With r²SCAN+U+rVV10, we obtain for triclinic C$_{14}$H$_{28}$CoN$_2$O$_{12}$ (100) in P$\bar{1}$, no. 2 (H-terminated, with C beneath) an atom-projected moment m of the Co atoms closest to the surface of 2.62 Bohr magnetons. Calculations on O vacancy in NdMoO4Br in P-1 (site 2i at 0.18 0.51 0.46) with HSE06 (remark: 4f levels left out) yield a (2+/+) thermodynamic transition level above the valence band edge of 1.33 eV and a (2+/+) thermodynamic transition level below the conduction band edge of 1.74 eV. With r2SCAN, we obtain for the (130) surface of ScPdZn in Cmcm (ending in Pd over Sc) a displacement of surface palladium atoms away from the middle of the slab of -0.22 angstrom. Calculations on a hydrogen monovacancy in triclinic C$_{20}$H$_{14}$O$_2$ in P$\bar{1}$, no. 2 (site 2i at 0.46 0.85 0.29) with r²SCAN+rVV10 with HSE06 band edges yield a (+/0) thermodynamic transition level above the valence band edge of 0.95 eV, a donor ionization energy (+/0) of 2.62 eV, an acceptor ionization energy (0/−) of 3.13 eV and a (0/−) thermodynamic transition level below the conduction band edge of 0.44 eV. Calculations on triclinic ordered Hf$_{0.75}$Zr$_{0.25}$O$_2$ (10$\bar{2}$) in P$\bar{1}$, no. 2 (terminated by 4 O, with 2 O beneath) with r2SCAN yield a γ$_{surf}$ of 1.59 J/m². With r2SCAN, we obtain for a random alloy of Y0.5In1.5O3 in Ia-3 an atomic volume of 13.6 A^3/atom. With DD-RSH-CAM, we obtain for a zinc monovacancy in tetragonal SnZn$_2$SiP$_4$ in I$\bar{4}$, no. 82 (site 2c at 0 0.5 0.25) (remark: further charges may be stable) a (2+/−) thermodynamic transition level above the valence band edge of 0.56 eV, a (2+/−) thermodynamic transition level below the conduction band edge of 1.48 eV, a (−/2−) thermodynamic transition level above the valence band edge of 0.73 eV and a (−/2−) thermodynamic transition level below the conduction band edge of 1.30 eV. Calculations on the (001) facet of monoclinic lithium triniobate (LiNb$_3$O$_8$) in P2$_1$/c, no. 14 (O-terminated, with O beneath, from the bulk band edges) with HSE06 yield an ionization energy of 9.81 eV.